Simulation summary

| Formula | Symmetry | Case | Method | Remark | Result | experiment |
|---|---|---|---|---|---|---|
| orthorhombic Cu2S3Si | Cmc2_1, No. 36 | - | vdW-DF | - | computed E_gap 1.20 eV | Cu2S3Si (phase not stated): band gap = 2.56 eV |
| rhombohedral Hg2STe4Zn3 | R3m, No. 160 | - | PET-MAD-S 1.6 (machine-learned potential) | - | bulk elastic modulus 46 GPa | - |
| cubic BiRuV | F-43m, No. 216 | - | r2SCAN | without LO-TO splitting | maximum zone-center phonon frequency (no LO-TO splitting) 210 cm^-1 | - |
| Ag4NiAu | P4/mmm | - | HISS | - | cell volume per atom 16.4 A^3/atom | - |
| cubic CrV | Pm-3m, No. 221 | - | vdW-DF3-opt2 | - | cell volume per atom 12.1 A^3/atom | - |
| rhombohedral IrLiSe2 | R-3m, No. 166 | +3% biaxial strain in the (11-20) plane | r2SCAN | - | lattice parameter c 18.75 Å; calculated density 7.625 g/cc; mean nearest-neighbour distance 2.601 Å; shortest Li–neighbor distance in the first coordination shell 2.840 Å; longest Li–X distance (X = first-shell neighbor) 2.933 Å; (11-20) out-of-plane strain -1.673 % | - |
| Ga2Al2P3Bi | P3m1 | - | mBEEF | - | D(E) averaged from about 0.2 eV below to about 0.2 eV above EF 0.126 states/eV per atom | - |
| orthorhombic BCTi2 | Amm2, No. 38 | - | PBEsol | doubtful: the cell and its end members may not have kept one structure | energy relative to the composition-weighted average of TiB and TiC in their Cmcm forms 101.7 meV atom⁻¹ | - |
| monoclinic Ge2NP3 | P2_1, No. 4 | - | HSE06 | - | computed E_gap 0.00 eV | - |
| trigonal C3Nb2Ta3Ti | P3m1, No. 156 | - | PET-OMat-S (machine-learned potential) | - | cell volume per atom 13.9 A^3/atom | - |
| NbRh2Al3 | P4/mmm | +1% biaxial strain in the (001) plane | OFR2 | - | cell volume per atom 14.3 A^3/atom | - |
| tungstenite (tungsten disulphide) | P6_3/mmc, No. 194 | +2% uniaxial strain along [11-20] | r²SCAN+D3(BJ) | - | mean strain normal to the load axis -0.367 % | - |
| monoclinic As3Be2PSi2 | C2, No. 5 | - | r²SCAN-L | - | electron effective mass 0.45 mₑ | - |
| orthorhombic AuS2Sb | Pnma, No. 62 | - | r²SCAN+D3(BJ)-ATM | - | hole effective mass mh* harmonically averaged over directions 0.659 mₑ | - |
| MgRh2NiC | P4/mmm | -0.8% biaxial strain in the (110) plane | WC | - | cell volume per atom 12.2 A^3/atom | - |
| triclinic As3HgMgPSn2 | P1, No. 1 | +1.5% biaxial strain in the (001) plane | PBEsol | - | elastic strain energy 2.394 meV atom⁻¹; average in-plane stress (tensile positive) 0.940 GPa | - |
| rhombohedral Ga5In2Sb7 | R3m, No. 160 | - | PBEsol | without LO-TO splitting | maximum zone-center phonon frequency (no LO-TO splitting) 213 cm^-1 | - |
| Y2MnV3Al4C2 | Fmmm | - | r²SCAN+rVV10 | not the ground state | cell volume per atom 15.5 A^3/atom | - |
| orthorhombic AgLiPd2Ti2 | Amm2, No. 38 | - | BEEF-vdW | - | computed E_gap 0.00 eV | - |
| hexagonal C2SiSnTi4 | P-6m2, No. 187 | - | PET-OMAD-S (machine-learned potential) | without LO-TO splitting | maximum zone-center phonon frequency (no LO-TO splitting) 635 cm^-1 | - |
| orthorhombic Nb8Tl | Fmmm, No. 69 | on the lattice of Nb8Al | r2SCAN | - | lowest optical phonon frequency at Γ (imaginary shown as negative) 74.45 cm^-1 | - |
| RhCu2In | P4/mmm | -1.2% uniaxial strain along [001] | PBEsol | - | D(E) averaged from about 0.2 eV below to about 0.2 eV above EF 0.264 states/eV per atom; avg. Fermi velocity vF 6.351 10⁵ m/s; elastic strain energy 0.789 meV atom⁻¹; applied uniaxial stress (σ > 0 for tension) -1.549 GPa | - |
| trigonal Cl6In2Zr | P-3m1, No. 164 | - | rVV10 | - | cell volume per atom 27.3 A^3/atom | - |
| cubic FeV | Pm-3m, No. 221 | -2% biaxial strain in the (001) plane | PBEsol | without LO-TO splitting | maximum zone-center phonon frequency (no LO-TO splitting) 219 cm^-1 | - |
| tetragonal hafnium nitride iodide | P4/nmm, No. 129 | - | r²SCAN+D3(BJ) | - | E_f -1.68 eV per atom | - |
| PtPdNi2Si2 | P4mm | +0.8% uniaxial strain along [001] | HSE06 | - | D(E) averaged from about 0.2 eV below to about 0.2 eV above EF 0.104 states/eV per atom; elastic strain energy 0.639 meV atom⁻¹; applied uniaxial stress (σ > 0 for tension) 2.160 GPa | - |
| monoclinic Al2As2GaInSb2 | Cm, No. 8 | - | PBEsol | doubtful: the gap is so narrow that the bands may be inverted | electron effective mass 0.04 mₑ | - |
| orthorhombic Al2HfTa | Cmmm, No. 65 | - | r²SCAN+rVV10 | doubtful: it includes the strain energy of another functional's geometry | E_f -0.32 eV per atom | - |
| tetragonal Au2CrIr | P4/mmm, No. 123 | - | r2SCAN | - | D(E) averaged from about 0.4 eV below to about 0.4 eV above EF 0.873 states/eV per atom; spin polarisation of the electronic states near the Fermi level 65.08 %; highest Γ-point phonon frequency of the simulation cell 220.2 cm^-1; largest local magnetic moment (spin contribution) 3.547 Bohr magnetons; energy relative to the composition-weighted average of CrIr3 and CrAu3 in their Pm-3m forms 253.9 meV atom⁻¹ | - |
| rhombohedral CdHgS4Zn2 | R3m, No. 160 | - | HSE06 | - | cell parameter a 3.994 Å; lattice parameter c 39.52 Å; calculated density 5.221 g/cc; mean nearest-neighbour distance 2.401 Å | - |
| LaYRhGe | Amm2 | - | r2SCAN | - | D(E) averaged from about 0.2 eV below to about 0.2 eV above EF 0.633 states/eV per atom; avg. Fermi velocity vF 3.189 10⁵ m/s; directionally averaged bare plasma frequency 2.796 eV; ρ0λ averaged over transport directions 22.72 10⁻¹⁶ Ω m² | - |
| cubic Cu3LiSe4Ti | P-43m, No. 215 | - | PET-MAD-S 1.6 (machine-learned potential) | without LO-TO splitting | maximum zone-center phonon frequency (no LO-TO splitting) 342 cm^-1 | - |